Crystal & Space group & System & Functional & Remark & Result \\
\hline
Si₈C₅Ge₃ & Cm & +1.2% uniaxial deformation along [001] & PET-OMat-S (machine-learned potential) & - & strain energy per atom 1.266 meV per atom; longitudinal stress in uniaxial tension (+) or compression (−) 2.403 GPa \\
Hg₂Cd₃S₂Te₃ & Cm & (001) plane strained biaxially by -3% & PET-OMat-S (machine-learned potential) & - & strain energy per atom 8.019 meV per atom; mean in-plane stress σ∥ (positive = tensile) -1.365 GPa \\
orthorhombic sodium borofluoride & - & +2% biaxial (001) strain at constant perpendicular cell length & DFT (LDA) & - & strain energy per atom 2.747 meV per atom; mean in-plane stress σ∥ (positive = tensile) 1.916 GPa \\
ordered Sn₀.₃₇₅Si₀.₁₂₅Ge₀.₅ & P3m1 & (112̄0) plane strained biaxially by -3.6% & DFT-PBEsol & - & strain energy per atom 25.78 meV per atom; mean in-plane stress σ∥ (positive = tensile) -3.978 GPa \\
cadmium zinc sulfide (CdZn₂S₃) & Imm2 & +1% biaxial (100) strain at constant perpendicular cell length & DFT-PBE & - & strain energy per atom 1.671 meV per atom; mean in-plane stress σ∥ (positive = tensile) 1.450 GPa \\
ordered Zr₀.₅Ti₀.₅Se₂ & - & 2D form, isotropic in-plane strain of -0.8% & DFT (LDA) & doubtful: it includes the strain energy of another functional's geometry & strain energy per atom -6.989 meV per atom \\
cubic tungstia & - & +1.6% biaxial (111) strain at constant perpendicular cell length & DFT-PBE & - & strain energy per atom 10.59 meV per atom; mean in-plane stress σ∥ (positive = tensile) 7.737 GPa \\
beryllium zinc oxide (BeZnO₂) & P3m1 & -1.5% strain along the [11̄00] axis, no transverse cell relaxation & PET-OMAD-S+D3(BJ) (machine-learned potential) & - & strain energy per atom 1.540 meV per atom; longitudinal stress in uniaxial tension (+) or compression (−) -3.687 GPa \\